HfTi3C4 (Pm-3m) | PET-OMAD-S (machine-learned potential) | compression modulus: 220 GPa
ilmenite CdTiO3 (R-3) | PET-OMAD-S (machine-learned potential) | compression modulus: 163 GPa; vs experiment: CdTiO3 (phase not stated): bulk modulus 214 GPa
rhombohedral ordered Cd0.5Zn0.5Te (R3m) | GGA-PBEsol | compression modulus: 45 GPa
LiMgPdCd (F-43m) | PET-OMAD-S (machine-learned potential) | compression modulus: 72 GPa